Relaxed structures from a DFT study of N on O's site near the interface of amorphous Al2O3 on amorphous InGaZn4O7

They can include metastable forms and reference structures, such as a clean host or a free molecule. Learned potentials proposed many of the starting structures, and made any amorphous part.

A periodic cell (Al52Ga11In11NO154Zn44, charge +5), relaxed in r2SCAN:
273
Lattice="11 0 0 0 11 0 0 0 25.5228" pbc="T T T"
O 2.221 0.248 0.009
Al 3.653 1.292 0.004
O 5.476 3.688 0.116
Zn 3.561 4.244 0.056
Zn 0.584 1.243 0.196
Zn 2.46 6.803 0.175
Al 10.722 4.498 0.32
O 8.643 7.747 0.286
Ga 6.683 0.444 0.515
Zn 10.602 7.82 0.466
Zn 5.147 8.632 0.45
In 7.638 5.836 0.689
O 7.061 9.681 0.652
O 3.231 8.724 0.78
Zn 8.656 2.252 1.361
O 3.01 5.522 1.409
O 6.059 7.2 1.509
O 3.944 1.823 1.672
O 10.44 1.481 1.823
O 7.776 3.934 1.974
O 6.921 1.303 2.123
O 10.854 4.386 2.118
In 5.744 3.113 2.186
O 0.797 7.572 2.153
Zn 4.454 6.504 2.338
In 7.748 8.441 2.263
Zn 1.329 5.686 2.468
O 8.691 6.545 2.643
Zn 2.312 8.811 2.557
Zn 10.604 10.849 2.824
Ga 3.035 0.888 2.975
O 1.643 10.614 3.021
Zn 0.356 2.697 3.154
O 4.908 4.814 3.167
O 9.49 9.307 3.236
In 8.983 4.689 3.527
Zn 10.454 7.61 3.561
O 3.772 7.874 3.609
O 2.17 2.33 3.824
O 6.953 9.599 3.826
O 4.376 10.957 3.843
Zn 6.355 0.626 3.875
O 5.496 2.474 4.31
Zn 5.133 9.088 4.311
O 1.917 5.411 4.363
In 3.462 3.823 4.48
Zn 5.861 5.647 4.607
O 10.211 3.341 4.68
O 10.309 0.214 4.838
O 0.949 8.382 4.912
Ga 8.668 10.04 4.869
Zn 2.587 7.205 5.031
Zn 1.098 10.345 5.003
O 9.904 6.38 5.118
O 7.597 4.768 5.202
O 6.578 7.238 5.41
O 7.646 0.512 5.485
Zn 4.173 0.489 5.693
In 0.372 4.807 5.686
O 4.643 4.723 5.891
Ga 8.175 6.459 5.929
Zn 9.454 1.62 5.952
In 6.428 3.131 6.12
O 2.389 -0.001 6.304
O 4.979 9.652 6.269
O 9.057 9.003 6.432
O 1.704 3.457 6.604
In 10.882 7.959 6.642
O 3.275 7.487 6.816
Zn 5.285 7.805 6.763
O 5.243 1.456 6.949
Zn 1.563 1.554 6.961
Zn 6.488 10.864 6.958
O 8.313 2.622 7.222
O 0.514 6.07 7.42
Zn 3.113 9.457 7.435
O 10.784 1.246 7.635
Zn 4.494 5.299 7.708
O 8.621 6.701 7.709
O 1.122 8.989 8.023
O 5.797 3.877 8.117
Zn 2.159 6.944 8.322
Ga 1.748 3.809 8.414
O 5.536 6.808 8.402
Zn 4.482 2.383 8.468
Zn 9.82 2.586 8.639
In 8.429 8.745 8.557
O 6.804 10.042 8.646
Zn 0.269 10.641 8.617
Zn 10.012 5.64 8.802
O 2.589 2.179 8.879
Zn 7.239 2.862 8.882
O 2.951 5.074 8.88
Zn 7.122 5.92 8.996
O 0.145 3.947 9.34
O 4.16 9.603 9.267
O 8.361 4.564 9.462
Zn 5.683 8.345 9.614
O 9.533 10.208 9.627
O 5.704 1.876 9.985
O 10.427 7.081 10.07
O 7.472 7.602 10.134
Zn 5.499 10.916 10.112
O 8.625 2.156 10.23
O 2.56 7.237 10.229
O 1.256 10.934 10.351
Ga 8.397 0.358 10.622
Zn 3.01 5.249 10.843
In 2.776 9.431 10.794
In 2.244 1.694 10.95
Ga 0.917 7.143 11.082
Ga 8.221 3.912 11.241
Zn 0.078 4.332 11.307
Zn 10.694 9.963 11.292
Ga 5.309 2.924 11.434
O 3.546 3.45 11.41
Zn 8.888 7.201 11.395
O 6.939 10.622 11.426
O 3.801 0.232 11.56
O 6.423 4.391 11.552
O 4.762 8.07 11.677
O 9.409 5.21 11.866
O 1.14 8.741 11.946
O 0.565 2.579 12.018
O 1.379 5.617 12.115
O 9.517 0.305 12.193
N 4.678 7.174 12.535
O 9.411 8.719 12.478
Ga 10.011 1.901 12.868
O 8.434 2.896 12.941
Zn 7.951 9.883 12.92
Zn 6.342 5.756 13.003
O 5.582 1.936 13.13
Al 4.235 0.673 13.203
O 3.627 7.188 13.226
Zn 0.002 8.73 13.609
O 2.977 1.698 13.799
Zn 9.437 5.647 13.782
O 7.816 6.645 13.812
Zn 1.433 2.774 13.965
Al 1.288 5.57 13.998
Ga 7.075 2.67 14.174
Zn 4.228 3.252 14.225
O 0.016 6.91 14.176
O 10.926 4.34 14.269
O 2.715 4.46 14.279
O 6.153 4.307 14.389
O 1.069 10.092 14.412
O 4.182 10.416 14.43
O 10.733 1.741 14.536
O 5.732 8.147 14.625
O 7.242 10.342 14.66
Al 0.169 0.287 15.344
Zn 4.051 7.445 15.29
Al 7.362 7.567 15.314
Al 2.6 10.315 15.318
Al 5.666 9.78 15.361
O 7.672 1.828 15.721
O 1.554 6.011 15.828
Al 8.049 0.134 16.002
Al 10.726 3.804 15.985
Al 10.925 6.857 15.999
O 9.076 7.873 15.975
O 9.752 10.576 16.084
O 4.772 3.178 16.161
O 1.457 3.259 16.211
Al 2.677 4.624 16.153
Al 5.948 4.724 16.166
O 4.224 5.752 16.237
O 3.014 8.86 16.247
O 1.607 0.534 16.343
O 6.79 6.332 16.443
O 10.001 5.415 16.518
O 5.387 0.07 16.669
O 6.593 8.838 16.814
O 7.459 4.09 16.982
O 0.382 8.284 17.007
Al 9.78 9.061 17.045
O 9.896 2.788 17.117
Al 4.994 1.754 17.192
Al 1.816 1.983 17.408
Al 8.047 2.475 17.532
Al 8.558 5.336 17.588
Al 1.994 8.633 17.73
O 7.785 10.998 17.767
O 3.419 1.501 17.959
O 3 4.48 17.983
Al 3.749 6.039 17.98
Al 6.534 7.389 18
Al 6.182 10.183 18.108
O 6.294 2.287 18.271
O 2.625 7.215 18.531
O 5.29 6.263 18.665
O 7.929 6.57 18.711
O 9.513 9.381 18.742
O 2.19 10.077 18.71
O 1.147 2.703 18.87
O 8.906 1.841 19.062
Al 10.299 2.995 19.063
O 9.263 4.485 19.055
O 5.911 8.707 19.121
Al 8.998 0.092 19.311
Al 3.402 0.279 19.269
O 5.166 0.081 19.396
Al 2.539 3.961 19.655
Al 5.894 2.985 19.815
O 1.206 5.231 19.974
O 0.807 8.348 20.044
Al 10.063 8.368 20.083
O 4.063 2.992 20.156
O 6.64 4.543 20.199
Al 8.355 5.499 20.226
O 10.719 0.21 20.266
Al 2.054 6.923 20.301
Al 5.378 5.748 20.366
Al 1.204 10.089 20.406
O 3.648 5.501 20.606
O 9.586 6.802 20.569
O 7.786 10.723 20.568
Al 5.056 8.526 20.659
O 2.514 0.293 20.786
O 10.598 3.025 20.901
Al 6.157 0.245 20.99
O 3.317 8.249 20.957
O 6.023 1.981 21.241
O 5.936 7.1 21.316
Al 0.553 4.425 21.395
O 9.525 9.07 21.628
Al 10.772 1.422 21.651
O 5.318 9.869 21.717
Al 4.388 2.528 21.905
O 2.176 3.749 21.94
O 8.374 5.505 22.082
O 1.827 6.553 22.101
Al 9.069 7.238 22.249
Al 8.471 10.408 22.242
O 0.993 9.956 22.343
O 9.261 1.085 22.491
Al 3.294 5.274 22.506
Al 2.391 0.228 22.578
Al 2.969 8.019 22.739
O 4.017 1.047 22.777
O 4.759 4.049 22.789
O 1.116 1.547 22.879
O 6.877 0.226 22.985
O 10.798 4.766 22.968
O 7.691 7.845 23.131
O 4.211 6.781 23.17
Al 6.004 7.18 23.208
O 10.463 7.442 23.34
O 7.577 3.325 23.416
Al 8.973 4.52 23.373
Al 10.682 9.245 23.427
Al 5.1 10.455 23.439
Al 7.921 1.6 23.529
O 3.282 9.768 23.504
Al 1.642 3.183 23.713
Al 0.822 6.288 23.663
O 9.034 9.899 23.904
Al 6.064 4.149 24.028
O 2.298 5.01 24.058
O 1.935 7.805 24.196
O 5.791 8.811 24.163
O 6.508 5.817 24.321
Al 7.793 8.847 24.635
O 3.028 2.645 24.675
Al 2.159 9.501 25.033
O 5.082 0.325 25.107
O 0.407 3.068 25.07
O 9.111 4.713 25.135
O 0.347 9.489 25.128
O 8.047 1.396 25.253
O 0.429 6.062 25.457

A periodic cell (Al52Ga11In11NO154Zn44, charge +4, net moment 1 μB), relaxed in r2SCAN:
273
Lattice="11 0 0 0 11 0 0 0 25.5228" pbc="T T T"
Al 3.63 1.323 0.011
Zn 3.544 4.299 0.037
O 5.467 3.747 0.139
Zn 0.574 1.302 0.163
Zn 2.396 6.846 0.208
O 8.609 7.752 0.244
Al 10.703 4.531 0.319
Zn 5.111 8.643 0.408
Ga 6.665 0.487 0.509
Zn 10.571 7.843 0.453
O 7.049 9.724 0.603
In 7.613 5.837 0.675
O 3.209 8.761 0.776
Zn 8.619 2.32 1.376
O 2.994 5.551 1.415
O 6.019 7.204 1.46
O 3.919 1.835 1.688
O 10.415 1.539 1.787
O 7.737 3.986 2.024
O 6.875 1.349 2.121
O 10.824 4.423 2.114
O 0.796 7.577 2.142
In 5.699 3.172 2.217
In 7.704 8.453 2.173
Zn 4.442 6.526 2.346
Zn 1.306 5.685 2.477
O 8.658 6.593 2.639
Zn 2.311 8.827 2.562
Zn 10.575 10.864 2.687
Ga 3.008 0.902 2.997
O 9.472 9.335 3.05
O 1.605 10.636 2.957
Zn 0.296 2.748 3.144
O 4.862 4.871 3.262
Zn 10.402 7.623 3.513
In 8.872 4.779 3.633
O 3.751 7.887 3.629
O 6.886 9.576 3.736
Zn 6.261 0.626 3.835
O 2.114 2.348 3.82
O 4.334 10.948 3.877
O 5.447 2.512 4.32
O 1.868 5.389 4.38
In 3.414 3.818 4.518
Zn 5.167 8.991 4.473
O 10.121 3.348 4.68
Ga 8.585 10.022 4.679
O 10.205 0.191 4.762
Zn 5.705 5.755 4.763
O 0.925 8.393 4.894
Zn 0.977 10.369 4.893
Zn 2.54 7.168 4.988
O 9.871 6.349 5.09
O 7.496 5 5.288
O 7.59 0.474 5.391
O 6.29 7.382 5.574
Zn 4.152 0.535 5.712
In 0.295 4.811 5.7
Zn 9.361 1.589 5.893
Ga 8.071 6.849 5.924
O 4.571 4.659 6.007
O 8.851 8.691 5.97
O 2.291 0.109 6.139
In 6.382 3.228 6.125
O 4.815 9.688 6.387
O 1.66 3.504 6.622
In 10.736 7.945 6.569
O 3.184 7.46 6.81
O 5.266 1.483 6.934
Zn 1.444 1.587 6.928
Zn 6.508 10.871 6.91
Zn 2.73 9.378 6.968
O 8.205 2.591 7.153
Zn 5.174 7.954 7.165
O 0.426 6.094 7.444
O 10.664 1.309 7.598
Zn 4.46 5.223 7.832
O 8.545 6.83 7.777
O 0.925 9.115 7.806
O 5.824 3.842 8.244
Zn 2.089 6.872 8.296
Ga 1.756 3.8 8.442
Zn 4.471 2.299 8.484
Zn 9.733 2.749 8.552
O 5.487 6.701 8.573
O 7.003 10.144 8.565
Zn 0.108 10.686 8.58
O 2.568 2.132 8.802
Zn 7.169 2.569 8.84
Zn 7.097 5.707 8.939
Zn 10.002 5.7 8.875
O 2.925 5.053 9.039
In 8.271 8.588 8.974
O 0.166 3.912 9.358
O 8.476 4.474 9.377
O 9.544 10.102 9.716
O 4.532 9.23 9.842
O 5.694 1.647 9.946
O 2.405 7.441 10.068
Zn 5.754 10.651 10.068
O 8.625 2.092 10.184
O 10.327 7.114 10.183
O 1.222 10.869 10.23
Zn 5.454 7.645 10.346
O 7.397 7.314 10.41
Ga 8.512 0.337 10.712
In 2.743 9.463 10.769
In 2.186 1.623 10.856
Zn 3.076 5.074 11.018
Ga 0.912 7.134 11.081
Ga 8.28 3.783 11.172
Zn 0.124 4.224 11.323
Zn 10.727 9.855 11.342
Ga 5.333 2.708 11.399
O 3.564 3.203 11.422
O 6.476 4.155 11.486
O 7.075 10.571 11.499
O 3.619 0.269 11.653
Zn 8.875 7.072 11.662
O 9.446 5.04 11.875
O 1.342 5.556 12.03
O 1.181 8.71 12.01
O 0.67 2.501 12.092
O 9.657 0.279 12.23
O 5.076 6.824 12.196
N 3.884 6.248 12.41
O 9.461 8.678 12.597
O 8.474 2.757 12.928
Zn 6.484 5.574 12.905
Ga 10.107 1.864 12.95
Zn 8.018 9.844 13.037
Al 4.224 0.568 13.25
O 5.553 1.857 13.174
O 3.179 6.8 13.432
O 7.986 6.462 13.712
Zn 0.099 8.733 13.709
Zn 9.67 5.556 13.802
Al 1.598 5.623 13.936
Zn 1.587 2.656 14.037
Ga 7.161 2.594 14.189
Zn 4.379 3.176 14.193
O 2.83 4.255 14.236
O 0.214 6.906 14.235
O 3.01 1.324 14.291
O 0.136 4.365 14.277
O 4.273 10.193 14.305
O 6.237 4.227 14.389
O 1.071 10.205 14.406
O 5.909 8.115 14.503
O 10.782 1.806 14.634
O 7.245 10.403 14.695
Al 7.446 7.445 15.125
Zn 4.115 7.534 15.076
Al 2.671 10.534 15.228
Al 5.689 9.731 15.334
Al 0.167 0.314 15.423
O 7.738 1.833 15.775
O 1.813 5.912 15.839
O 8.895 8.065 15.915
Al 10.865 3.824 15.971
Al 0.272 6.748 16.029
Al 8.041 0.121 16.066
Al 2.933 4.462 16.142
Al 5.997 4.798 16.132
O 9.755 10.62 16.149
O 1.565 3.238 16.246
O 4.675 3.278 16.185
O 4.36 5.805 16.156
O 3.016 8.975 16.152
O 6.917 6.362 16.407
O 1.539 0.504 16.483
O 10.106 5.487 16.5
O 5.367 0.179 16.592
O 7.493 4.138 16.938
O 6.154 8.849 16.862
O 0.408 8.259 16.959
Al 9.794 9.038 17.003
O 9.96 2.885 17.11
Al 4.977 1.809 17.18
Al 1.799 1.972 17.459
Al 8.092 2.562 17.503
Al 8.585 5.418 17.518
Al 2.045 8.739 17.633
Al 3.751 6.162 17.84
O 7.726 10.877 17.791
O 3.421 1.544 17.984
O 3.104 4.56 17.99
Al 6.535 7.464 17.98
Al 6.075 10.194 18.088
O 6.304 2.339 18.239
O 2.619 7.3 18.473
O 5.259 6.381 18.63
O 7.934 6.613 18.679
O 9.573 9.381 18.714
O 2.194 10.101 18.733
O 1.167 2.768 18.893
O 8.94 1.819 18.963
Al 10.309 3.033 19.03
O 9.237 4.506 19.011
O 6.076 8.767 19.228
Al 8.983 0.072 19.265
Al 3.383 0.319 19.283
O 5.136 0.103 19.386
Al 2.581 4.047 19.633
Al 5.884 3.021 19.789
O 1.216 5.285 19.951
O 6.616 4.588 20.148
O 0.815 8.374 20.091
Al 10.077 8.383 20.075
O 4.065 3.027 20.156
Al 8.342 5.532 20.183
O 10.716 0.235 20.268
Al 5.358 5.8 20.306
Al 2.074 6.977 20.271
Al 1.197 10.118 20.409
O 9.588 6.816 20.549
O 3.647 5.528 20.607
O 7.809 10.789 20.576
Al 5.102 8.555 20.67
O 2.5 0.328 20.799
O 10.571 3.062 20.878
O 3.353 8.273 20.948
Al 6.165 0.269 20.956
O 6.025 2.005 21.213
O 5.929 7.099 21.32
Al 0.549 4.459 21.362
Al 10.767 1.46 21.634
O 9.512 9.091 21.612
O 5.325 9.915 21.717
Al 4.397 2.552 21.893
O 2.162 3.793 21.936
O 8.36 5.524 22.052
O 1.838 6.593 22.087
Al 9.06 7.26 22.224
Al 8.483 10.452 22.23
O 0.982 9.997 22.362
O 9.271 1.126 22.506
Al 3.29 5.305 22.494
Al 2.38 0.266 22.587
Al 2.976 8.041 22.73
O 4.011 1.084 22.778
O 4.745 4.061 22.8
O 1.109 1.593 22.871
O 10.788 4.803 22.941
O 6.883 0.261 23
O 7.682 7.864 23.107
O 4.209 6.8 23.177
Al 6 7.187 23.191
O 10.454 7.465 23.322
O 7.563 3.35 23.41
Al 8.961 4.55 23.351
Al 10.675 9.265 23.421
Al 5.096 10.499 23.429
Al 7.925 1.63 23.539
O 3.282 9.796 23.496
Al 0.82 6.319 23.641
Al 1.637 3.228 23.698
O 9.031 9.923 23.891
Al 6.051 4.168 24.028
O 2.289 5.046 24.051
O 5.783 8.833 24.14
O 1.932 7.832 24.189
O 6.511 5.831 24.302
Al 7.77 8.876 24.597
O 3.011 2.684 24.689
O 0.396 3.118 25.05
Al 2.142 9.527 25.017
O 5.062 0.363 25.105
O 9.092 4.723 25.125
O 0.33 9.5 25.131
O 8.036 1.447 25.267
O 0.405 6.093 25.437
O 2.195 0.282 25.49

A periodic cell (Al52Ga11In11NO154Zn44, charge +5), relaxed in r2SCAN:
273
Lattice="11 0 0 0 11 0 0 0 25.5228" pbc="T T T"
Al 3.632 1.32 0.004
Zn 3.542 4.286 0.038
O 5.463 3.733 0.132
Zn 0.574 1.293 0.165
Zn 2.42 6.835 0.19
Al 10.701 4.527 0.321
O 8.613 7.751 0.257
Zn 5.117 8.65 0.418
Ga 6.667 0.482 0.507
Zn 10.577 7.838 0.45
O 7.048 9.719 0.613
In 7.613 5.84 0.675
O 3.213 8.754 0.775
Zn 8.624 2.316 1.366
O 2.997 5.546 1.412
O 6.027 7.208 1.471
O 3.918 1.839 1.682
O 10.416 1.534 1.794
O 7.74 3.984 2.014
O 6.883 1.346 2.118
O 10.821 4.42 2.12
O 0.797 7.578 2.147
In 5.705 3.163 2.203
In 7.711 8.455 2.186
Zn 4.444 6.525 2.336
Zn 1.308 5.686 2.463
Zn 2.309 8.827 2.553
O 8.666 6.593 2.655
Zn 10.567 10.862 2.698
Ga 3.012 0.902 2.985
O 1.608 10.639 2.952
Zn 0.307 2.741 3.144
O 9.475 9.331 3.089
O 4.872 4.864 3.24
Zn 10.405 7.616 3.505
In 8.893 4.762 3.609
O 3.756 7.889 3.621
Zn 6.282 0.628 3.832
O 2.122 2.343 3.826
O 6.901 9.586 3.75
O 4.34 10.951 3.87
O 5.45 2.504 4.316
O 1.877 5.391 4.371
Zn 5.156 9.023 4.426
In 3.428 3.822 4.496
O 10.138 3.352 4.685
Zn 5.747 5.741 4.719
Ga 8.596 10.02 4.715
O 10.217 0.194 4.781
O 0.951 8.411 4.9
Zn 0.999 10.384 4.883
Zn 2.549 7.167 4.976
O 9.888 6.378 5.101
O 7.524 4.978 5.272
O 7.597 0.479 5.405
O 6.341 7.371 5.517
Zn 4.163 0.56 5.697
In 0.308 4.821 5.693
Zn 9.371 1.597 5.893
Ga 8.106 6.826 5.907
O 4.596 4.663 5.982
O 2.307 0.117 6.145
In 6.398 3.229 6.106
O 8.862 8.721 6.062
O 4.834 9.691 6.375
O 1.664 3.509 6.622
In 10.777 7.958 6.567
O 3.195 7.455 6.804
O 5.266 1.502 6.94
Zn 1.44 1.596 6.904
Zn 6.495 10.879 6.912
Zn 5.184 7.909 7.049
Zn 2.768 9.387 6.958
O 8.213 2.595 7.15
O 0.448 6.101 7.446
O 10.677 1.312 7.611
Zn 4.456 5.22 7.798
O 8.54 6.783 7.764
O 0.983 9.088 7.849
O 5.855 3.867 8.242
Zn 2.104 6.907 8.313
Ga 1.753 3.81 8.435
Zn 4.465 2.33 8.475
O 5.515 6.702 8.501
Zn 9.733 2.755 8.554
O 7.021 10.217 8.595
Zn 0.129 10.68 8.566
O 2.573 2.152 8.82
Zn 7.156 2.516 8.809
In 8.27 8.604 8.847
Zn 7.101 5.647 8.867
Zn 10.018 5.697 8.855
O 2.936 5.062 9.017
O 0.18 3.917 9.376
O 8.508 4.465 9.377
O 9.556 10.062 9.684
O 4.522 9.262 9.844
O 5.671 1.675 9.95
O 2.465 7.399 10.125
Zn 5.735 10.693 10.086
O 8.607 2.069 10.165
O 10.371 7.084 10.183
Zn 5.544 7.731 10.177
O 1.21 10.881 10.24
O 7.421 7.343 10.344
Ga 8.498 0.297 10.655
In 2.727 9.485 10.748
In 2.17 1.65 10.857
Zn 3.052 5.085 10.985
Ga 8.286 3.761 11.145
Ga 0.93 7.133 11.098
Zn 0.107 4.251 11.329
Zn 10.723 9.842 11.326
Ga 5.323 2.724 11.408
O 3.563 3.25 11.447
O 6.478 4.171 11.474
O 7.067 10.571 11.497
O 3.608 0.289 11.642
Zn 8.887 7.095 11.596
O 9.417 5.051 11.887
O 1.2 8.708 12.019
O 0.655 2.521 12.092
O 1.368 5.56 12.071
O 9.644 0.268 12.188
O 5.071 6.846 12.181
N 3.915 6.402 12.392
O 9.467 8.67 12.583
Ga 10.088 1.846 12.926
O 8.456 2.749 12.915
Zn 6.616 5.459 12.926
Zn 8.032 9.858 13.022
Al 4.212 0.573 13.241
O 5.547 1.855 13.167
O 3.309 6.822 13.403
O 7.96 6.5 13.725
Zn 0.088 8.734 13.705
Zn 9.631 5.58 13.806
Zn 1.556 2.643 14.048
Al 1.491 5.546 13.971
Ga 7.151 2.562 14.188
Zn 4.336 3.131 14.228
O 2.816 4.284 14.231
O 0.185 6.897 14.233
O 3.017 1.36 14.28
O 0.074 4.344 14.288
O 4.255 10.21 14.313
O 6.224 4.2 14.404
O 1.081 10.185 14.414
O 5.879 8.137 14.499
O 10.772 1.769 14.603
O 7.256 10.408 14.689
Al 7.412 7.469 15.147
Al 2.667 10.53 15.249
Zn 4.168 7.584 15.274
Al 5.692 9.767 15.327
Al 0.165 0.298 15.418
O 7.732 1.832 15.78
O 1.773 5.905 15.821
O 8.884 8.055 15.928
Al 10.847 3.841 16.003
Al 0.244 6.766 16.037
Al 8.046 0.123 16.07
Al 5.986 4.79 16.148
O 1.548 3.238 16.238
O 4.66 3.289 16.201
Al 2.911 4.472 16.156
O 4.323 5.81 16.185
O 3.009 8.977 16.183
O 9.755 10.611 16.151
O 6.861 6.371 16.4
O 1.543 0.511 16.469
O 10.1 5.493 16.519
O 5.364 0.189 16.586
O 7.492 4.147 16.941
O 6.137 8.848 16.852
O 0.397 8.269 16.964
Al 9.776 9.037 17.018
O 9.944 2.882 17.115
Al 4.969 1.812 17.194
Al 1.791 1.973 17.462
Al 8.082 2.564 17.511
Al 8.595 5.404 17.548
Al 2.026 8.736 17.665
O 7.72 10.866 17.789
Al 3.74 6.133 17.898
O 3.412 1.543 17.986
O 3.073 4.541 18.002
Al 6.523 7.456 17.986
Al 6.068 10.192 18.092
O 6.3 2.347 18.241
O 2.606 7.289 18.48
O 5.262 6.36 18.646
O 7.929 6.609 18.676
O 9.562 9.378 18.725
O 2.184 10.111 18.739
O 1.15 2.757 18.895
O 8.926 1.813 18.966
Al 10.299 3.019 19.048
O 9.233 4.498 19.028
O 6.054 8.759 19.22
Al 8.978 0.068 19.277
Al 3.378 0.323 19.294
O 5.134 0.108 19.384
Al 2.57 4.034 19.664
Al 5.885 3.016 19.799
O 1.203 5.282 19.956
O 0.809 8.376 20.084
Al 10.07 8.382 20.084
O 4.064 3.018 20.162
O 6.619 4.583 20.16
Al 8.334 5.528 20.2
O 10.707 0.235 20.271
Al 5.359 5.789 20.328
Al 2.057 6.974 20.282
Al 1.189 10.121 20.419
O 3.641 5.522 20.602
O 9.579 6.815 20.554
O 7.802 10.776 20.579
Al 5.093 8.549 20.674
O 2.494 0.33 20.807
O 10.563 3.057 20.888
O 3.344 8.267 20.948
Al 6.162 0.263 20.967
O 6.027 2 21.22
O 5.928 7.098 21.326
Al 0.535 4.459 21.368
Al 10.762 1.455 21.644
O 9.512 9.088 21.622
O 5.315 9.91 21.717
Al 4.398 2.546 21.901
O 2.156 3.791 21.924
O 8.358 5.522 22.062
O 1.83 6.59 22.09
Al 9.056 7.257 22.234
Al 8.477 10.445 22.238
O 0.977 9.995 22.363
O 9.264 1.12 22.508
Al 3.284 5.302 22.497
Al 2.377 0.264 22.595
Al 2.971 8.04 22.731
O 4.011 1.078 22.784
O 4.744 4.062 22.795
O 1.105 1.59 22.876
O 6.876 0.255 22.999
O 10.786 4.796 22.951
O 7.679 7.86 23.117
O 4.203 6.797 23.176
Al 5.995 7.188 23.201
O 10.451 7.462 23.331
O 7.56 3.348 23.411
Al 8.959 4.543 23.358
Al 10.671 9.263 23.427
Al 5.093 10.491 23.433
Al 7.917 1.627 23.537
O 3.277 9.791 23.498
Al 0.816 6.314 23.648
Al 1.63 3.224 23.699
O 9.027 9.92 23.898
Al 6.048 4.167 24.027
O 2.284 5.039 24.048
O 5.78 8.831 24.145
O 1.927 7.829 24.19
O 6.503 5.83 24.31
Al 7.772 8.872 24.606
O 3.009 2.679 24.68
Al 2.142 9.523 25.02
O 5.062 0.355 25.109
O 0.395 3.112 25.058
O 9.091 4.722 25.13
O 0.33 9.5 25.135
O 8.036 1.44 25.264
O 0.41 6.087 25.446
O 2.197 0.278 25.493
